{"compound": "YMoGe", "space_group": "Pnma", "method": "DFT-r2SCAN", "colour CIELAB (L*)": 76, "colour CIELAB (a*)": -1, "colour CIELAB (b*)": 3, "colour CIELAB (C*)": 3}
{"compound": "MgCo2P2O8F2", "space_group": "P-1, #2", "method": "r²SCAN+U shifted to the HSE06 gap", "computed onset above band gap [eV]": 0.02, "onset of direct absorption at 10 per μm [eV]": 2.52, "direct absorption at 589 nm [per μm]": 0.00, "efficiency of an ideal solar cell 0.5 μm thick by direct absorption [%]": 13.5}